r2SCAN meta-GGA predicts that the Pt_{Si}–C_{Si} center in Si (total magnetic moment 0 μB for q = 0 and 1 μB for q = -1) (remark: this method missed its lab check) has a transition level above valence band (0/-1) of 0.73 eV and a transition level below conduction band (0/-1) of 0.05 eV.
DD-r2SCAN gives Ca on Al's site next to a vacancy of Al in wurtzite AlN (P63mc) (net spin 2 μB at charge +2 and 1 μB at charge +1) (remark: the same atoms are lower as another defect) a transition level above valence band (+2/+1) of 1.28 eV and a transition level below conduction band (+2/+1) of 5.37 eV.
r2SCAN meta-GGA gives a Pb_{Ga} center in beta-Ga2O3 (on Ga bonded to 6 O at 2.00 Å on average, magnetization 1 μB per cell at charge 0 and 0 μB per cell at charge -1) (remark: one charge is never the lowest (negative U); this method missed its lab check) a transition level above valence band (0/-1) of 2.50 eV and a transition level below conduction band (0/-1) of 0.52 eV.